Computed values

Q: What does PBEsol give for Mg$_2$CdHg$_2$Te$_5$ (C2)?
A: The energy relative to the C222 order is -0.221 meV/atom.